Simulation summary

Q: What does r2SCANh give for the neutral O vacancy (VO) in layered lithium cobalt oxide (R-3m) (calculated in a cell of 28 atoms)?
A: The theoretical widest gap near the Fermi level is 2.483 eV and the theoretical gap between filled and empty levels is 2.483 eV.

Task: estimate the PBEsol result for the neutral O vacancy (VO) (next to 1 Al and 2 Ta) in alumotantite (aluminum tantalate) (calculated in a cell of 48 atoms).
Answer: theoretical widest gap near the Fermi level 2.230 eV and theoretical gap between filled and empty levels 0.518 eV